DFT results

hybrid DFT (HSE06) predicts that CsO3Cl in R3m (on the lattice of CsO3Br) has a calculated minimum direct band gap of 7.341 eV.
DFT (LDA) gives normal spinel magnesium aluminium oxide (under uniaxial strain of +2% in the [110] direction, other dimensions fixed) a strain energy of 3.918 meV atom⁻¹ and a uniaxial tensile stress (negative in compression) of 7.108 GPa.
DFT (r2SCAN) gives Cs2LaBiSe4 in P2/m a me* of 0.35 mₑ.
DFT (r2SCAN) predicts that orthorhombic BeCdSe2 in #31 has a ΔHf of -0.79 eV/atom.
DFT (r2SCAN) gives orthorhombic ScGaAl2N4 in #65 (8 GPa) (remark: without LO-TO splitting) a top zone-centre optical mode of 793 cm-1.
DFT (r2SCAN) gives monoclinic K2HfCl2Br4 in #12 (remark: doubtful) a me* of 1.68 mₑ.
WC gives hexagonal Ti6CSb2 in #189 a calculated band gap Eg of 0.00 eV.
HSE06+D3(BJ) predicts that NbO2 in Cm has a calculated band gap Eg of 0.00 eV. In the lab, NbO2 (I41/a) shows a band gap of 0.88 eV.
DFT (r2SCAN) predicts that tetragonal CoPtSi4 in #123 has a (ρλ)_c of 18.92 10⁻¹⁶ Ω m².
hybrid DFT (HSE06) gives tetragonal nickel monosilicide in #129 a density of states N(E) averaged over approximately EF ± 0.2 eV of 0.212 states/eV per atom and a Fermi-surface average of vF of 7.487 10⁵ m/s.
DFT (r2SCAN) gives tetragonal ScInAl2N4 in #82 a calculated minimum direct band gap of 3.275 eV.
MACE-MPA-0 (machine-learned potential) predicts that cubic MgLaYAl in #216 has a polycrystalline P-wave velocity of 4.581 km s⁻¹, a vt (polycrystal) of 2.662 km s⁻¹ and a θD from the mean sound velocity of 293.2 K.
hybrid DFT (HSE06) predicts that tetragonal Cs2LiAuF6 in #139 (+4.5% [110]/[001] shear strain) has a calculated minimum direct band gap of 3.886 eV.
DFT (r2SCAN) predicts that Cd5S3Se2 in R-3m (remark: without LO-TO splitting) has a top zone-centre optical mode of 268 cm-1.
DFT (LDA) predicts that orthorhombic calcium dioxide in #63 (in the SrO2 lattice) has a calculated band gap Eg of 2.09 eV.
DFT (r2SCAN) gives Y2ScAu3O6 in C2/m a D_calc of 8.096 g cm⁻³, a mean nearest-neighbour (NN) spacing of 2.076 Å, an a-axis length of 5.970 Å, a lattice parameter b of 10.34 Å, a lattice parameter c of 6.364 Å and a conventional-cell β of 108.3 °.